Simulation summary

At the rev-vdW-DF2 level, CH3C(O)CHC(CH2)O ligand transfer from adsorbed Mo(CH3C(O)CHC(CH2)O)(acac) to the Mo(321) surface leaving adsorbed Mo(acac) (acac: acetylacetonate) (remark: the barrier may be too low, as DFT didn't follow the whole path) shows a length of the breaking Mo-O bond in the transition state of 3.04 Å, a TS imaginary mode frequency with a frozen slab (absolute value) of 111 1/cm, a transition-state net Bader charge of the adsorbate of -2.64 e and a ZPE correction to the forward barrier of -0.10 eV.